formula	symmetry	theory	result
Bi1 Cl1 O5 Te2	P4/mmm	r2SCAN+rVV10	calculated direct band gap 1.58 eV
Cs4 Cu2 Pd1 S6	C2/m	hybrid DFT (HSE06)	calculated E_gap 1.50 eV